DFT results

Crystal  Case  Method  Remark  Fermi level above the amorphous InGaZnO<sub>4</sub> VBM at which charge states +5 and +4 have equal formation energy [eV]
oxygen vacancy with incorporated sulfur near the interface between amorphous SiO<sub>2</sub> and the amorphous InGaZnO<sub>4</sub> beneath it  within non-crystalline InGaZnO<sub>4</sub>, 1.3 Å from interface no. 1  HSE06  one site in one model; a metastable level; the glass itself may hold the carrier; the passivant doesn't stay bonded at the defect; includes a wider rearrangement of the stack; an unsure charge correction; this method missed its lab check  1.98